Calculated properties

With r2SCAN, we obtain for Ag3Au12Sn (P4/mmm) a number of 5p electrons per tin atom in filled states of 2.8 and a mean energy of the filled tin 5p states measured from the Fermi level of -4.31 eV. With r²SCAN+rVV10, we obtain for La6BiAs2S3 (C2/m) a number of 5d electrons per lanthanum atom in filled states of 2.0, a number of 4f electrons per lanthanum atom in filled states of 0.2, a mean energy of the filled lanthanum 4f states measured from the Fermi level of -2.24 eV, a number of 6s electrons per bismuth atom in filled states of 1.5, a mean energy of the filled bismuth 6s states measured from the Fermi level of -10.75 eV and a number of 6p electrons per bismuth atom in filled states of 3.6.